Relaxed structures from a DFT study of the Zn vacancy at the perfect basal screw dislocation in ZnO (P63mc)

They can include metastable forms and reference structures, such as a clean host or a free molecule. Learned potentials proposed many of the starting structures, and made any amorphous part.

The defect in the dipole's cell (O288Zn287, net moment 2 μB), relaxed in r2SCAN:
575
Lattice="16.8602 -15.5683 1.6174 16.7856 15.5684 -1.618 0 0 12.941" pbc="T T T"
O 23.571 7.437 -0.659
Zn 10.482 8.086 -0.663
Zn 23.596 5.447 -0.554
O 12.347 7.47 -0.473
Zn 21.723 8.088 -0.465
O 21.717 10.071 -0.462
Zn 12.34 10.701 -0.496
O 21.703 4.904 -0.353
Zn 12.358 5.495 -0.397
O 17.959 7.489 -0.377
Zn 16.091 8.104 -0.381
O 16.092 10.08 -0.394
Zn 17.96 10.703 -0.381
O 16.097 4.885 -0.296
Zn 17.965 5.515 -0.283
O 17.951 12.68 -0.309
Zn 16.081 13.302 -0.311
O 12.335 2.27 -0.18
Zn 21.639 2.936 -0.154
O 26.016 2.227 -0.11
O 17.947 2.294 -0.111
Zn 16.082 2.913 -0.116
O 16.136 -0.3 0.14
Zn 18.004 0.326 0.139
O 21.73 -0.316 0.208
Zn 12.381 0.307 0.201
O 3.932 2.281 0.202
Zn 30.128 2.926 0.155
O 18.007 -2.89 0.31
Zn 16.135 -2.273 0.303
Zn 23.578 0.355 0.346
O 12.387 -2.915 0.388
Zn 21.747 -2.279 0.404
O 10.537 -0.317 0.416
Zn 7.713 2.854 0.457
O 23.612 -2.883 0.619
Zn 10.528 -2.284 0.59
O 7.716 4.833 0.583
O 10.531 -5.519 0.686
Zn 23.623 -4.858 0.654
Zn 26.413 5.379 0.654
O 27.345 -5.506 0.924
Zn 6.798 -4.876 0.979
O 6.787 -2.893 1.014
Zn 27.336 -2.209 1.011
Zn 9.55 5.468 1.001
O 9.546 7.446 0.956
Zn 24.527 8.055 0.959
O 27.334 -0.236 1.141
O 24.545 4.815 1.061
Zn 13.285 8.1 1.143
O 13.285 10.075 1.118
O 29.185 -2.893 1.209
Zn 4.925 -2.284 1.224
Zn 24.603 2.833 1.186
O 13.298 4.872 1.22
O 15.153 7.482 1.237
O 20.765 7.494 1.153
Zn 18.9 8.109 1.242
O 18.899 10.086 1.236
Zn 15.152 10.698 1.224
Zn 20.774 10.69 1.156
Zn 6.779 0.339 1.288
O 9.486 2.235 1.254
O 18.899 4.897 1.336
Zn 15.162 5.507 1.322
Zn 20.77 5.521 1.267
O 15.143 12.672 1.302
Zn 18.897 13.294 1.31
O 4.934 -0.307 1.427
Zn 29.184 0.362 1.386
Zn 13.281 2.904 1.439
O 32.945 -0.293 1.467
Zn 1.168 0.322 1.483
O 15.146 2.286 1.504
O 20.714 2.289 1.467
Zn 18.868 2.926 1.514
O 15.221 -13.273 1.705
Zn 18.934 -12.654 1.742
O 29.316 2.24 1.736
O 13.331 -0.316 1.822
O 18.94 -0.298 1.762
Zn 15.191 0.315 1.756
Zn 20.807 0.337 1.819
Zn 4.879 2.91 1.821
O 18.954 -10.681 1.91
Zn 15.219 -10.057 1.912
O 15.198 -2.898 1.922
Zn 18.943 -2.269 1.927
O 13.361 -10.673 2.006
Zn 20.819 -10.059 1.997
O 15.216 -8.082 1.994
Zn 18.951 -7.462 2.003
O 18.952 -5.486 2.003
Zn 15.203 -4.873 2.005
O 20.808 -2.894 2.028
Zn 13.325 -2.289 2.004
O 24.629 -0.244 1.976
Zn 9.548 0.32 2.023
O 6.708 2.242 2.047
O 20.818 -8.085 2.1
Zn 13.341 -7.477 2.087
O 13.341 -5.499 2.103
Zn 20.821 -4.869 2.089
O 9.573 -2.915 2.21
Zn 24.575 -2.206 2.217
Zn 6.766 5.47 2.204
O 9.58 -8.151 2.267
Zn 24.555 -7.481 2.291
O 24.561 -5.503 2.268
Zn 9.59 -4.898 2.306
O 27.327 5.048 2.297
Zn 26.41 -4.856 2.539
O 7.733 -5.522 2.593
O 26.4 -2.884 2.612
Zn 7.745 -2.266 2.637
O 10.506 4.848 2.619
O 23.574 7.439 2.575
Zn 10.482 8.088 2.571
Zn 23.6 5.447 2.672
Zn 12.345 10.694 2.739
O 3.977 -2.898 2.838
Zn 30.133 -2.274 2.829
Zn 26.43 0.525 2.751
O 23.532 2.275 2.839
Zn 12.359 5.496 2.838
O 12.347 7.471 2.761
Zn 21.724 8.09 2.77
O 16.091 10.081 2.84
O 21.716 10.072 2.773
O 7.79 -0.29 2.863
Zn 10.482 2.887 2.872
O 16.099 4.886 2.939
O 21.713 4.895 2.877
O 17.96 7.49 2.859
Zn 16.091 8.105 2.855
Zn 17.961 10.703 2.855
O 17.952 12.679 2.925
Zn 16.082 13.3 2.919
O 30.143 -0.315 3.002
Zn 17.966 5.515 2.957
O 2.119 -0.3 3.095
Zn 3.985 0.328 3.052
Zn 31.991 0.335 3.085
O 12.336 2.27 3.056
O 17.946 2.293 3.136
Zn 16.082 2.914 3.124
Zn 21.705 2.92 3.052
Zn 16.121 -12.659 3.346
O 17.992 -13.278 3.356
O 16.135 -0.301 3.376
O 21.776 -0.288 3.434
Zn 12.381 0.308 3.435
Zn 18.001 0.326 3.377
O 3.932 2.281 3.434
Zn 30.059 2.917 3.353
O 16.152 -10.685 3.529
Zn 18.014 -10.058 3.527
O 18.005 -2.89 3.547
Zn 16.134 -2.274 3.538
O 21.758 -10.686 3.613
Zn 12.378 -10.102 3.628
O 18.015 -8.083 3.621
Zn 16.144 -7.464 3.616
O 16.147 -5.488 3.625
Zn 18.013 -4.865 3.619
O 12.387 -2.923 3.623
Zn 21.761 -2.26 3.635
O 10.537 -0.318 3.65
Zn 23.636 0.374 3.563
O 12.416 -8.094 3.7
Zn 21.764 -7.469 3.716
O 21.767 -5.491 3.705
Zn 12.384 -4.903 3.719
Zn 7.714 2.853 3.691
O 23.624 -2.872 3.834
Zn 10.529 -2.285 3.821
O 26.166 2.141 3.814
O 7.717 4.832 3.817
O 23.618 -8.118 3.909
Zn 10.525 -7.548 3.897
O 10.531 -5.542 3.92
Zn 23.627 -4.848 3.88
Zn 26.355 5.482 3.875
O 27.346 -5.503 4.155
Zn 6.796 -4.873 4.206
O 6.786 -2.89 4.246
Zn 27.342 -2.238 4.23
Zn 9.55 5.47 4.236
O 9.545 7.449 4.19
Zn 24.5 8.084 4.2
O 24.522 4.845 4.321
O 29.197 -2.903 4.446
O 27.37 -0.289 4.369
O 20.768 7.489 4.387
Zn 13.287 8.098 4.379
O 13.288 10.073 4.354
Zn 20.775 10.693 4.39
Zn 4.924 -2.282 4.457
Zn 6.78 0.338 4.522
O 9.487 2.233 4.488
Zn 24.484 2.861 4.494
O 13.3 4.873 4.455
Zn 20.78 5.513 4.497
O 15.155 7.48 4.472
Zn 18.903 8.106 4.476
O 18.901 10.084 4.471
Zn 15.154 10.701 4.459
O 15.147 12.676 4.537
Zn 18.897 13.294 4.544
Zn 29.202 0.336 4.622
O 18.908 4.894 4.57
Zn 15.164 5.505 4.559
O 4.934 -0.305 4.661
O 32.951 -0.295 4.694
Zn 1.174 0.323 4.715
O 15.148 2.286 4.743
O 20.762 2.297 4.687
Zn 13.283 2.904 4.676
Zn 18.903 2.921 4.742
O 15.182 -13.269 4.967
Zn 18.935 -12.653 4.972
O 18.956 -0.293 4.992
Zn 15.191 0.317 4.991
Zn 20.826 0.343 5.042
O 29.162 2.292 5.009
O 18.955 -10.68 5.144
Zn 15.206 -10.064 5.143
O 13.331 -0.314 5.056
Zn 4.88 2.909 5.053
O 13.353 -10.692 5.25
Zn 20.819 -10.058 5.23
O 15.21 -8.087 5.233
Zn 18.952 -7.461 5.236
O 18.955 -5.485 5.236
Zn 15.203 -4.872 5.24
O 15.198 -2.897 5.158
Zn 13.325 -2.287 5.234
Zn 18.95 -2.266 5.159
O 24.593 -0.272 5.235
Zn 27.304 2.933 5.162
O 20.818 -8.084 5.333
Zn 13.335 -7.475 5.317
O 13.341 -5.497 5.341
Zn 20.824 -4.866 5.32
O 20.817 -2.89 5.252
Zn 9.548 0.319 5.257
O 6.709 2.241 5.282
O 9.573 -2.912 5.441
Zn 6.766 5.47 5.438
O 9.566 -8.088 5.542
Zn 24.554 -7.478 5.524
O 24.558 -5.498 5.499
Zn 9.589 -4.897 5.528
Zn 24.564 -2.234 5.453
O 27.336 4.873 5.491
O 7.726 -5.5 5.829
Zn 26.411 -4.86 5.774
O 26.399 -2.886 5.844
O 23.567 7.457 5.822
Zn 10.483 8.088 5.806
Zn 7.743 -2.268 5.871
O 10.505 4.848 5.853
Zn 23.583 5.474 5.937
Zn 26.362 0.415 5.969
O 12.348 7.47 5.995
Zn 21.713 8.096 6.009
O 21.713 10.077 6.01
Zn 12.346 10.697 5.973
O 3.978 -2.896 6.072
Zn 30.137 -2.269 6.062
O 7.789 -0.291 6.098
Zn 10.481 2.886 6.106
O 21.707 4.896 6.121
Zn 12.358 5.495 6.072
O 17.963 7.487 6.094
Zn 16.095 8.104 6.089
O 16.093 10.081 6.075
Zn 17.964 10.701 6.09
O 30.155 -0.299 6.233
O 23.514 2.266 6.153
O 16.105 4.884 6.174
Zn 17.974 5.511 6.19
O 17.956 12.678 6.161
Zn 16.086 13.296 6.157
O 2.119 -0.299 6.329
Zn 3.986 0.329 6.287
Zn 32.015 0.325 6.319
O 12.335 2.27 6.29
Zn 21.689 2.926 6.319
O 17.967 2.296 6.365
Zn 16.099 2.912 6.356
O 17.997 -13.278 6.587
Zn 16.131 -12.648 6.569
O 16.142 -0.299 6.608
Zn 18.01 0.328 6.606
Zn 30.126 2.927 6.604
O 21.751 -0.297 6.675
Zn 12.381 0.308 6.67
O 3.934 2.281 6.668
O 16.153 -10.679 6.762
O 21.758 -10.686 6.846
Zn 18.017 -10.055 6.76
Zn 16.145 -7.462 6.847
O 18.009 -2.888 6.778
Zn 16.137 -2.272 6.772
Zn 23.601 0.357 6.819
O 26.316 2.279 6.834
Zn 12.397 -10.062 6.851
O 12.394 -8.087 6.939
O 18.016 -8.081 6.855
Zn 21.762 -7.47 6.95
O 16.148 -5.486 6.858
O 21.763 -5.492 6.939
Zn 18.015 -4.864 6.852
O 12.389 -2.908 6.858
Zn 21.753 -2.267 6.872
O 10.536 -0.316 6.885
Zn 7.714 2.855 6.926
Zn 12.393 -4.883 6.953
O 23.617 -8.119 7.141
Zn 10.525 -7.477 7.143
Zn 23.624 -4.856 7.117
O 23.615 -2.88 7.074
Zn 10.527 -2.284 7.055
O 7.716 4.834 7.052
Zn 26.367 5.476 7.104
O 10.532 -5.496 7.161
O 27.348 -5.503 7.39
Zn 6.793 -4.868 7.449
O 9.548 7.449 7.425
Zn 24.513 8.078 7.442
O 6.785 -2.886 7.484
Zn 27.342 -2.243 7.466
Zn 9.551 5.469 7.471
O 27.356 -0.285 7.591
O 24.542 4.841 7.551
O 20.767 7.488 7.627
Zn 13.287 8.096 7.613
O 13.288 10.071 7.588
Zn 20.774 10.693 7.63
O 29.2 -2.899 7.677
Zn 4.922 -2.281 7.694
O 9.486 2.235 7.723
Zn 24.57 2.854 7.741
O 13.299 4.873 7.69
Zn 20.781 5.513 7.746
O 15.155 7.48 7.706
Zn 18.903 8.106 7.714
O 18.9 10.083 7.708
Zn 15.153 10.699 7.694
Zn 6.779 0.34 7.757
O 18.909 4.894 7.809
Zn 15.164 5.505 7.79
O 15.148 12.674 7.774
Zn 18.896 13.293 7.782
O 4.933 -0.304 7.898
O 32.956 -0.299 7.935
Zn 29.197 0.33 7.852
O 20.765 2.297 7.949
Zn 13.284 2.904 7.908
Zn 1.179 0.322 7.952
O 15.149 2.287 7.97
Zn 18.906 2.921 7.987
O 15.203 -13.276 8.19
Zn 18.937 -12.652 8.204
O 18.946 -0.296 8.229
Zn 15.195 0.317 8.223
O 29.206 2.287 8.227
O 13.333 -0.31 8.292
Zn 20.811 0.342 8.287
Zn 4.88 2.91 8.288
O 18.954 -10.68 8.377
Zn 15.214 -10.055 8.377
O 15.2 -2.895 8.391
Zn 18.946 -2.268 8.395
Zn 27.357 2.929 8.397
O 13.352 -10.677 8.471
Zn 20.819 -10.06 8.464
O 15.21 -8.081 8.466
Zn 18.952 -7.46 8.471
O 18.953 -5.485 8.471
Zn 15.205 -4.87 8.474
O 20.811 -2.893 8.49
Zn 13.328 -2.282 8.473
O 24.602 -0.272 8.464
Zn 9.548 0.32 8.492
O 6.709 2.243 8.516
O 20.818 -8.087 8.567
Zn 13.338 -7.467 8.551
O 13.341 -5.492 8.573
Zn 20.822 -4.869 8.556
O 24.558 -5.508 8.732
O 9.571 -2.898 8.68
Zn 24.561 -2.238 8.69
O 27.355 4.885 8.709
Zn 6.767 5.47 8.675
O 9.582 -8.109 8.758
Zn 24.555 -7.486 8.758
Zn 9.584 -4.878 8.774
Zn 26.409 -4.867 9.009
Zn 10.482 8.089 9.043
O 7.73 -5.505 9.067
O 26.397 -2.893 9.079
Zn 7.74 -2.261 9.109
O 10.505 4.849 9.089
O 23.576 7.436 9.057
Zn 26.386 0.377 9.219
Zn 23.606 5.444 9.185
O 12.347 7.472 9.231
Zn 21.726 8.089 9.244
O 21.717 10.072 9.245
Zn 12.348 10.688 9.209
O 3.978 -2.896 9.31
Zn 30.138 -2.273 9.299
O 7.788 -0.285 9.335
Zn 10.481 2.887 9.341
Zn 12.358 5.496 9.307
O 17.959 7.489 9.329
Zn 16.091 8.104 9.324
O 16.091 10.08 9.311
Zn 17.961 10.701 9.326
O 23.584 2.274 9.412
O 16.098 4.885 9.409
O 21.721 4.888 9.359
Zn 17.965 5.514 9.422
O 17.953 12.678 9.397
Zn 16.083 13.296 9.396
O 30.148 -0.302 9.467
Zn 3.986 0.328 9.524
O 12.336 2.272 9.524
O 2.12 -0.301 9.569
Zn 32.01 0.321 9.556
O 17.948 2.292 9.593
Zn 16.085 2.913 9.589
Zn 21.746 2.912 9.565
O 18.006 -13.279 9.822
Zn 16.142 -12.65 9.804
O 16.136 -0.3 9.845
Zn 18.004 0.325 9.844
Zn 30.137 2.921 9.844
O 21.752 -0.298 9.908
Zn 12.382 0.31 9.906
O 3.938 2.281 9.904
O 16.153 -10.68 9.995
Zn 18.018 -10.056 9.995
O 18.007 -2.889 10.015
Zn 16.135 -2.273 10.008
Zn 23.602 0.364 10.05
O 26.381 2.247 9.962
O 21.758 -10.685 10.082
Zn 12.415 -10.054 10.092
O 18.016 -8.082 10.089
Zn 16.146 -7.459 10.082
O 16.147 -5.485 10.094
Zn 18.015 -4.864 10.088
O 12.389 -2.909 10.092
Zn 21.752 -2.268 10.107
O 10.537 -0.312 10.121
O 12.401 -8.08 10.172
Zn 21.762 -7.476 10.184
O 21.759 -5.5 10.174
Zn 12.391 -4.885 10.188
Zn 7.712 2.854 10.162
Zn 23.621 -4.871 10.35
O 23.609 -2.898 10.301
Zn 10.529 -2.279 10.294
O 7.715 4.833 10.289
Zn 26.375 5.457 10.337
O 23.619 -8.118 10.379
Zn 10.527 -7.489 10.376
O 10.531 -5.506 10.393
O 27.344 -5.501 10.63
Zn 6.795 -4.869 10.686
O 6.785 -2.887 10.72
Zn 27.342 -2.273 10.705
Zn 9.549 5.469 10.706
O 9.546 7.448 10.661
Zn 24.52 8.072 10.672
O 27.355 -0.317 10.84
O 24.563 4.799 10.794
O 13.285 10.073 10.829
O 29.204 -2.909 10.913
Zn 4.922 -2.281 10.931
O 13.297 4.873 10.925
O 15.153 7.481 10.942
O 20.766 7.489 10.857
Zn 13.285 8.098 10.851
Zn 18.902 8.107 10.947
O 18.9 10.085 10.943
Zn 15.152 10.698 10.931
Zn 20.775 10.69 10.863
Zn 6.778 0.34 10.995
O 9.486 2.236 10.959
O 18.901 4.896 11.041
Zn 15.161 5.506 11.026
Zn 20.772 5.514 10.965
O 15.145 12.672 11.011
Zn 18.897 13.293 11.017
O 4.932 -0.305 11.135
Zn 29.192 0.315 11.092
Zn 24.658 2.79 11.071
Zn 13.28 2.905 11.144
O 32.949 -0.299 11.175
Zn 1.173 0.321 11.189
O 15.145 2.286 11.207
O 20.732 2.291 11.152
Zn 18.882 2.923 11.208
O 15.213 -13.279 11.422
Zn 18.942 -12.652 11.44
O 13.331 -0.312 11.528
O 18.944 -0.297 11.464
Zn 15.192 0.316 11.461
Zn 20.813 0.342 11.522
O 29.212 2.275 11.461
Zn 4.878 2.909 11.528
O 18.955 -10.68 11.612
Zn 15.22 -10.054 11.614
O 15.198 -2.894 11.628
Zn 18.947 -2.268 11.632
Zn 27.379 2.904 11.632
O 13.36 -10.683 11.708
Zn 20.821 -10.06 11.701
O 15.212 -8.08 11.7
Zn 18.953 -7.462 11.706
O 18.952 -5.487 11.707
Zn 15.205 -4.869 11.711
O 20.811 -2.899 11.724
Zn 13.325 -2.285 11.71
O 24.552 -0.315 11.69
Zn 9.548 0.321 11.729
O 20.819 -8.086 11.805
Zn 13.341 -7.465 11.79
O 13.341 -5.491 11.808
Zn 20.822 -4.873 11.791
O 6.708 2.243 11.753
O 9.573 -2.904 11.915
Zn 24.547 -2.268 11.923
O 27.366 4.859 11.937
Zn 6.766 5.47 11.91
O 9.585 -8.124 11.986
Zn 24.554 -7.48 11.997
O 24.557 -5.499 11.974
Zn 9.588 -4.885 12.01
O 7.733 -5.511 12.3
Zn 26.41 -4.859 12.253
O 26.396 -2.883 12.332
Zn 7.742 -2.264 12.345
O 10.505 4.848 12.324
Zn 26.329 0.336 12.428
O 3.977 -2.897 12.545
Zn 30.135 -2.277 12.537
O 7.789 -0.288 12.57
O 23.41 2.226 12.615
Zn 10.481 2.887 12.577
O 30.14 -0.312 12.706
O 2.117 -0.3 12.805
Zn 3.984 0.328 12.76
Zn 31.996 0.329 12.792
Zn 16.149 -12.647 13.036
O 18.01 -13.28 13.057
O 16.157 -10.677 13.231
Zn 18.022 -10.055 13.232
O 21.757 -10.686 13.319
Zn 12.419 -10.058 13.331
O 18.018 -8.081 13.325
Zn 16.148 -7.461 13.318
O 16.147 -5.485 13.329
Zn 18.015 -4.865 13.324
O 12.402 -8.084 13.404
Zn 21.762 -7.471 13.422
O 21.762 -5.493 13.412
Zn 12.39 -4.892 13.426
O 23.618 -8.118 13.615
Zn 10.524 -7.506 13.613
